First-principles data

| compound | space group | case | theory | remark | surface energy σ [J/m2] |
|---|---|---|---|---|---|
| Ti4SnTe8 | F-43m | (001) surface, 16.9 Å film | LDA | doubtful: it includes the strain energy of another functional's geometry | 0.34 |
| BeNaSb | P6_3/mmc | (11-20)-oriented surface, 8.3 Å thin film | r2SCAN | - | 0.75 |
| Al2Ta3ZrC2 | P3m1 | (11-20)-oriented surface, 6.2 Å thin film | HISS | doubtful: it includes the strain energy of another functional's geometry | 2.85 |
| Ni2Fe2Mn | R-3m | (0001)-oriented surface, 12.0 Å thin film | MEAM (force field) | - | 2.22 |